Simulation summary

rVV10 predicts that Hf3Ti2S5Se5 (space group Cm) has an average DOS within approximately ±0.4 eV of the Fermi level of 0.258 states/eV per atom.
PET-OMat-S (machine-learned potential) predicts that a (11-20)-oriented surface of rhombohedral BaRh2Sb (space group R-3m, rhombohedral) (thickness t = 4.5 Å) has a surface formation energy of 0.91 J/m².